DFT results

1. BiO$_2$F in P4/mmm: G0W0@r2SCAN narrowing of the bands at the Fermi level by G0W0 from r2SCAN -1 %, occupied bandwidth by G0W0 from r2SCAN 12.22 eV, quasiparticle weight Z at the Fermi level by G0W0 from r2SCAN 0.48